Calculated properties

Task: estimate the GGA-PBEsol result for SrCaAsH [Pmmm].
Answer: V/N 24 Å3/atom

Q: What does GGA-PBEsol give for a (0001)-oriented trigonal NiSi₂ surface [P3̄m1] (10.6-Å-thick slab)?
A: The electron work function is 5.4 eV.
As measured, NiSi2 (Fm-3m) has a work function of 5.03 eV.

Task: estimate the rev-vdW-DF2 result for a two-dimensional structure of hexagonal NbSe₂ [P6₃/mmc] (1L nanosheet).
Answer: electronic DOS in a window of about ±0.2 eV centered on the Fermi energy 0.704 states/eV per atom

Q: What does DFT-LDA give for In2SeS [Pmn21]?
A: The V/N is 24 Å3/atom.

Q: What does GGA-PBEsol give for a (111)-oriented vacancy-ordered double perovskite Cs₂TeCl₆ surface [Fm3̄m] (12.5-Å-thick slab)?
A: The electron affinity χ is 3.4 eV.

Q: What does DFT-LDA give for the (111) surface of AuIn2 [Fm-3m] (3.9 Å film)?
A: The electronic DOS in a window of about ±0.2 eV centered on the Fermi energy is 0.504 states/eV per atom.

Task: estimate the HSE06@PBE result for a (001)-oriented MgO surface (8.4-Å-thick slab).
Answer: electron affinity χ 1.3 eV
Experimentally, MgO (Fm-3m) has an electron affinity of 1 eV.

Q: What does GGA-PBE give for a neutral vacant sulfur site (next to 3 W) in hexagonal NbWS₄ [P6̄m2] (24-atom supercell, elemental reference states) (remark: doubtful: it includes the strain energy of another functional's geometry)?
A: The ΔEf is 3.2 eV.

Q: What does CHGNet 0.3.0 (machine-learned potential) give for orthorhombic NaMgVO₄ [Cmcm]?
A: The G_Hill is 33.51 GPa, the modulus of elasticity (Hill average) is 88.59 GPa, the highest zone-center phonon frequency of the computed cell is 855.1 cm^-1, the νH is 0.322, the longitudinal wave speed cL in a polycrystal is 6.423 km s⁻¹ and the polycrystalline transverse sound velocity is 3.292 km s⁻¹.

Task: estimate the GGA-PBEsol result for Zr substituting for Bi in Na3BiO4 [P2/c] (1 in 4).
Answer: substitution energy E_sub -5.5 eV

Q: What does MACE-MPA-0 (machine-learned potential) give for a neutral vacant nitrogen site (site 1 of 3) in trigonal Al₄N₃P [P3m1] (32-atom supercell, elemental reference states)?
A: The ΔEf is 4.3 eV.

Task: estimate the DFT-LDA result for a substitutional iodine impurity at the tellurium site (next to 6 Ge) in trigonal Sc₂Ge₂Te₅ [P3̄m1] (substitution level 1/20) (remark: doubtful: it includes the strain energy of another functional's geometry).
Answer: substitution energy E_sub 0.5 eV